First-principles data

Crystal	Case	Theory	Remark	Initial-state ΔBE(Ga 1s) vs. the Ga mean in the defect-free film [eV]	Initial-state Ga 1s core-level binding energy shift relative to the same atom in the defect-free structure [eV]
amorphous InGaZnO4 of low density (4.75 g/cm³)	Ga atom (bonded to 4 O; 3.86 Å from the defect) at an O vacancy (charge +2; the missing O was bonded to 2 In and 1 Zn; nearest metals Zn at 2.4 Å, Zn at 2.8 Å, In at 2.9 Å, Ga at 3.9 Å and Zn at 4.0 Å)	r²SCAN	not checked against measurements; a learned potential made the glass; includes a lasting rearrangement of the glass; without the cell's charged background, about 0.2 eV higher per unit of positive charge; with the core hole its sign may differ	0.41	-0.02